BaSeF6 (space group R-3m), valence-band holes
functional: HSE06+SOC
thermoelectric power (TEP) at 300 K with doping of 1e+18 per cubic centimetre: 675 uV/K
thermoelectric power (TEP) at 300 K with doping of 1e+19 per cubic centimetre: 477 uV/K
thermoelectric power (TEP) at 300 K with doping of 1e+20 per cubic centimetre: 283 uV/K
thermoelectric power (TEP) at 300 K with doping of 1e+21 per cubic centimetre: 116 uV/K